Computed values

Within LAK with a full core hole on r2SCAN geometries, an O atom (neighbours Zn at 1.88 Å (which has 3 O), In at 2.16 Å (5 O), In at 2.23 Å (6 O), In at 2.51 Å (6 O); 2.62 Å from the defect) at an O vacancy (charge +2; the missing O was bonded to 2 In and 2 Zn; nearest metals In at 2.2 Å, Zn at 2.3 Å, Zn at 2.4 Å, In at 2.6 Å and Zn at 3.4 Å) in amorphous In-Zn-O with In:Zn = 1:2 (1 eV broadening, energies calibrated against the measured ZnO peak) (remark: such values missed their lab check; a learned potential made the glass; includes a lasting rearrangement of the glass) is found to have an O K-edge absorption onset at a cross section of 0.25 Mb of 530.84 eV, an intensity-weighted mean energy of the O K-edge absorption (528–548 eV) of 538.38 eV, an O K-edge NEXAFS peak position (1st of 4) of 533.1 eV, an O K-edge photoabsorption peak location (no. 2 of 4) of 537.6 eV, an O K-edge XAS peak energy E_peak (3rd of 4) of 539.2 eV and an O K-edge NEXAFS peak position (4th of 4) of 544.5 eV.